Computed values

As1 Sb3 Se6 (#11), 2D form, N = 2 layers by vdW-DF2 → CBM depth below vacuum 4.8 eV